Q: What does r2SCAN ΔSCF on r2SCAN+rVV10 geometries give for a Ga atom (in C2H6Ga; bonded to 2 C, and to 2 N of the surface) of the adsorbed product of the step N-H* + GaMe3 → N-GaMe2* + CH4 on TiN(111) with NH adsorbed at 100% of the lattice positions that the next N atoms would occupy (at a coverage of 1.08/nm²) (remark: not checked against measurements; an idealized termination; the product may have lower forms)?
A: The initial-state part of the Ga 2p3/2 shift (relative to Ga bonded to 3 C in gaseous GaMe3, after adding the adsorbate-free surface's work function) is -1.37 eV.